Simulation summary

With optB88-vdW, we obtain for a free-standing 2D crystal of La$_{2}$OSe$_{2}$ an ionization energy of 5.0 eV.
Calculations on a free-standing 2D crystal of SnMgO$_{2}$ (on the lattice of SnCdO2) with PW91 (remark: doubtful) yield an ionization energy of 4.2 eV.
With PBE0@PBE, we obtain for a free-standing 2D crystal of MoSe$_{2}$ (+3% biaxial strain in its plane) an ionization energy of 6.0 eV.
With DFT (LDA), we obtain for a free-standing 2D crystal of GeO an ionization energy of 5.8 eV.